Calculated properties

## NiSi(010) (clean surface, Pnma indexing, b = shortest axis), C atom (bonded to 3 H and Al) of intact adsorbed AlMe3, coverage = 0.89/nm2
RPBE ΔSCF on r²SCAN+rVV10 geometries results
remark: its lab check passed, but had no case like this; the thin slab distorts; the surface is metastable, as it has a lower form; at best metastable, as a reacted form is lower
core-level C 1s binding energy (from the Fermi level, calibrated to one measured line): 283.48 eV